Computed values

crystal	space group	theory	mean distance from the V site to its 6 nearest neighbours [Å]
TiSn2VSe3S5	Pm	r²SCAN+D3(BJ)	2.459
Ag₂GaO₄V	C2/m	DFT-PBEsol	2.001
S₅Se₃Sn₃V	Cm	DFT (r2SCAN)	2.469
TaVSe4	P2/m	rev-vdW-DF2	2.523